{"compound": "Ca4PBr5", "space_group": "C2/m", "method": "MACE-MPA-0 (machine-learned potential)", "E_form [eV/atom]": -2.00}
{"compound": "Sc6As2SeS3", "space_group": "C2", "method": "PET-OMAD-S (machine-learned potential)", "E_form [eV/atom]": -1.80}
{"compound": "BaSrSn3O8", "space_group": "Cm", "method": "N12", "E_form [eV/atom]": -2.11}
{"compound": "Ti4Al3", "space_group": "P6_3/m", "method": "r2SCAN", "E_form [eV/atom]": -0.37}
{"compound": "MnAuAg", "space_group": "I4mm", "method": "r2SCAN", "E_form [eV/atom]": -0.18}
{"compound": "Ge4TeS3Se4", "space_group": "P1", "method": "r²SCAN+D3(BJ)", "remark": "doubtful: it includes the strain energy of another functional's geometry", "E_form [eV/atom]": -0.31}
{"compound": "RuWO5", "space_group": "Pmma", "method": "r2SCAN", "E_form [eV/atom]": -1.69}
{"compound": "Bi2SbGaTe6", "space_group": "Pm", "system": "atomically thin sheet, 1 layer", "method": "PBEsol", "remark": "doubtful: it includes the strain energy of another functional's geometry", "E_form [eV/atom]": -0.12}
{"compound": "In2Ga2TeS5", "space_group": "Cm", "method": "r²SCAN+D3(BJ)", "E_form [eV/atom]": -0.77}
{"compound": "Ag2BiF8", "space_group": "C2/m", "method": "r²SCAN+D3(BJ)", "remark": "doubtful: it includes the strain energy of another functional's geometry", "E_form [eV/atom]": -1.67}
{"compound": "Ti3PtO", "space_group": "I4/mcm", "method": "r2SCAN", "E_form [eV/atom]": -1.64}
{"compound": "HgSnBi2", "space_group": "Fm-3m", "method": "PBEsol", "E_form [eV/atom]": 0.06}
{"compound": "Mg5Pt6Al", "space_group": "Immm", "method": "r2SCAN", "E_form [eV/atom]": -0.96}
{"compound": "MgHf3ZrN5", "space_group": "Cm", "method": "PBEsol", "E_form [eV/atom]": -1.86}
{"compound": "HfNb2N", "space_group": "P4/nmm", "method": "HSE06", "remark": "doubtful: it includes the strain energy of another functional's geometry", "E_form [eV/atom]": -0.85}
{"compound": "Zr4N4TeSe", "space_group": "C2/m", "method": "r2SCAN", "E_form [eV/atom]": -1.80}
{"compound": "tetragonal GeS2", "space_group": "I-42d", "method": "r²SCAN-L", "E_form [eV/atom]": -0.39, "experimental value": "GeS2 (phase not stated): formation enthalpy = -125.4 kJ/mol (298 K)"}
{"compound": "Sc4AsSe4", "space_group": "I4/m", "method": "r2SCAN", "E_form [eV/atom]": -1.82}
{"compound": "In3GaPAs3", "space_group": "P3m1", "method": "PET-OMAD-S (machine-learned potential)", "E_form [eV/atom]": -0.21}
{"compound": "La2Cu4As3P", "space_group": "Amm2", "method": "r2SCAN", "E_form [eV/atom]": -0.78}
{"compound": "Ti6Ru5Ir", "space_group": "Immm", "method": "optB88-vdW", "remark": "doubtful: it includes the strain energy of another functional's geometry", "E_form [eV/atom]": -0.83}
{"compound": "Ba5Mg", "space_group": "P4/mmm", "method": "HSE06", "remark": "doubtful: it includes the strain energy of another functional's geometry", "E_form [eV/atom]": -0.01}
{"compound": "Ag8Ga2Sb", "space_group": "C2/m", "method": "HSE06", "E_form [eV/atom]": 0.00}
{"compound": "AuCu", "space_group": "Pm-3m", "method": "r2SCAN", "E_form [eV/atom]": -0.05, "experimental value": "AuCu (AuCu I, P4/mmm): formation enthalpy = -17.9 kJ/mol (298 K)"}